Calculated properties

At the DFT (r2SCAN) level, filled skutterudite Pt<sub>4</sub>UGe<sub>12</sub> shows a per-atom electron population of the occupied Ge(4s) states of 1.5, an E<sub>F</sub>-referenced center of mass of the occupied Ge 4s partial DOS of -8.29 eV, a per-atom electron population of the occupied Ge(4p) states of 2.6 and an E<sub>F</sub>-referenced center of mass of the occupied Ge 4p partial DOS of -3.30 eV.
According to DFT (r2SCAN), orthorhombic MoWLaSi<sub>2</sub>C (Pmmm) has a per-atom electron population of the occupied Mo(4d) states of 5.3, an E<sub>F</sub>-referenced center of mass of the occupied Mo 4d partial DOS of -3.07 eV, a per-atom electron population of the occupied Si(3p) states of 2.8, an E<sub>F</sub>-referenced center of mass of the occupied Si 3p partial DOS of -3.58 eV, a per-atom electron population of the occupied C(2p) states of 3.2 and an E<sub>F</sub>-referenced center of mass of the occupied C 2p partial DOS of -4.39 eV.
At the DFT (r2SCAN) level, orthorhombic Pt<sub>2</sub>PdCa<sub>6</sub> (Immm) shows a per-atom electron population of the occupied Pd(4d) states of 9.7, an E<sub>F</sub>-referenced center of mass of the occupied Pd 4d partial DOS of -2.99 eV, a per-atom electron population of the occupied Pt(5d) states of 9.6 and an E<sub>F</sub>-referenced center of mass of the occupied Pt 5d partial DOS of -3.09 eV.
According to r2SCAN+rVV10, monoclinic PbKCsSe<sub>2</sub> (C2/m) has a per-atom electron population of the occupied Pb(6p) states of 2.0, a per-atom electron population of the occupied Se(4p) states of 4.9 and an occupied Se 4p band center relative to the valence band maximum of -1.21 eV.